Task: estimate the DFT (r2SCAN) result for LaIn$_3$S$_6$ in P2$_1$/m, no. 11.
Answer: net spin moment 0.0 μB/atom

Q: What does DFT (r2SCAN) give for NaTi$_2$O$_4$ in Pnma, no. 62 (remark: the magnetic order is undecided)?
A: The net spin moment is 0.1 μB/atom.

Task: estimate the DFT (r2SCAN) result for Ni$_2$MnGa in I4/mmm, no. 139.
Answer: net spin moment 1.2 μB/atom
Experimentally, Ni2MnGa (Fm-3m) has a saturation moment per atom of 1.05 μB.

Q: What does r²SCAN+rVV10 give for La$_3$SbI$_3$ in I4$_1$32, no. 214?
A: The net spin moment is 0.0 μB/atom.

Task: estimate the DFT (r2SCAN) result for Ba$_2$O(SO$_4$) in Ibam, no. 72.
Answer: net spin moment 0.0 μB/atom

Task: estimate the DFT (r2SCAN) result for MnCo$_3$Ga$_4$ in P4/mmm, no. 123.
Answer: net spin moment 0.3 μB/atom

Q: What does DFT (r2SCAN) give for Th2AsON in P3m1?
A: The net spin moment is 0.0 μB/atom.

Task: estimate the DFT (r2SCAN) result for Lu$_2$MnSn$_2$ in P4/mbm, no. 127.
Answer: net spin moment 0.0 μB/atom

Task: estimate the DFT (r2SCAN) result for Fe$_3$GaSi$_2$ in P2$_1$2$_1$2$_1$, no. 19.
Answer: net spin moment 0.7 μB/atom

Task: estimate the r²SCAN+rVV10 result for yttrium oxytelluride in I4/mmm, no. 139.
Answer: net spin moment 0.0 μB/atom

Task: estimate the DFT (r2SCAN) result for NdZnSn in P6$_3$/mmc, no. 194 (remark: 4f moments left out).
Answer: net spin moment 0.0 μB/atom

Task: estimate the hybrid DFT (HSE06) result for Ge$_2$V$_3$O$_8$ in Cmce, no. 64.
Answer: net spin moment 0.0 μB/atom

Task: estimate the DFT (r2SCAN) result for MnFe5 in Amm2.
Answer: net spin moment 3.0 μB/atom

Task: estimate the DFT (r2SCAN) result for ErPSe$_4$ in I4$_1$/acd, no. 142 (remark: 4f moments left out).
Answer: net spin moment 0.0 μB/atom

Task: estimate the DFT (r2SCAN) result for La$_2$TcN$_3$ in Immm, no. 71.
Answer: net spin moment 0.0 μB/atom

Q: What does DFT (r2SCAN) give for Al$_3$CrO$_6$ in R3, no. 146 (remark: the magnetic order is undecided)?
A: The net spin moment is 0.3 μB/atom.